Simulation summary

monoclinic W4InAlLi2O16 (space group C2) by HSE06@PBE → calculated band gap 4.7 eV
rhombohedral AuPt (space group R-3m), (10-10) surface plane, 5.7 Å thin film by r2SCAN → calculated band gap 0.0 eV; vs lab value: bulk Au0.5Pt0.5 (alloy): band gap = 0 eV (metallic, no gap)
orthorhombic TiGeSi (space group Fdd2), (100) surface plane, 6.2 Å thin film by PBEsol → calculated band gap 0.0 eV
SrAlSi (space group P-6m2), Ga substituting for Al, 1 in 8 by LDA (remark: doubtful: it includes the strain energy of another functional's geometry) → ΔE_sub -0.2 eV